When Nb2C (Pnma) is calculated with r2SCAN meta-GGA, the ρ is 7.78 g cm⁻³, the formation energy ΔE$_{cp}$ relative to the most competing phases is -65 meV per atom, the energy of cohesion is 7.40 eV per atom and the total DOS at the Fermi energy is 0.20 per eV per atom. Experimentally, Nb2C (hexagonal, P63/mmc) has a cohesive energy of 8.1 eV per atom (atomization energy from thermochemical data at 298 K). Experimentally, Nb2C (phase not stated) has a density of 7.83 g/cm³.

When Sc2BiP (P63/mmc) is calculated with r²SCAN+rVV10, the ρ is 6.11 g cm⁻³, the formation energy ΔE$_{cp}$ relative to the most competing phases is 27 meV per atom, the energy of cohesion is 4.88 eV per atom and the total DOS at the Fermi energy is 0.46 per eV per atom.

When tetragonal Nb$_3$P (I-4) is calculated with r2SCAN meta-GGA, the ρ is 7.80 g cm⁻³, the formation energy ΔE$_{cp}$ relative to the most competing phases is 28 meV per atom, the energy of cohesion is 6.37 eV per atom and the total DOS at the Fermi energy is 0.65 per eV per atom. Experiment gives Nb3P (P42/n) a density of 7.875 g/cm³ (X-ray).

When CaTi2SnO6 (Amm2) is calculated with r²SCAN+rVV10, the ρ is 4.62 g cm⁻³, the formation energy ΔE$_{cp}$ relative to the most competing phases is 39 meV per atom and the energy of cohesion is 6.29 eV per atom.

When monoclinic iron(III) niobate (C2/m) is calculated with r²SCAN+U, the ρ is 4.60 g cm⁻³ and the formation energy ΔE$_{cp}$ relative to the most competing phases is -17 meV per atom.

We ran r2SCAN meta-GGA on tetragonal ordered Cd$_{0.8}$Zn$_{0.2}$O (I-4) and found that its ρ is 6.47 g cm⁻³, its formation energy ΔE$_{cp}$ relative to the most competing phases is 81 meV per atom and its energy of cohesion is 3.25 eV per atom.

When orthorhombic Al$_2$Nb (Pnma) is calculated with r2SCAN meta-GGA, the ρ is 5.03 g cm⁻³, the formation energy ΔE$_{cp}$ relative to the most competing phases is 33 meV per atom, the energy of cohesion is 4.96 eV per atom and the total DOS at the Fermi energy is 0.41 per eV per atom.

When monoclinic GaScZnO$_4$ (P2/m) is calculated with r2SCAN meta-GGA, the ρ is 5.12 g cm⁻³, the formation energy ΔE$_{cp}$ relative to the most competing phases is 30 meV per atom and the energy of cohesion is 5.40 eV per atom.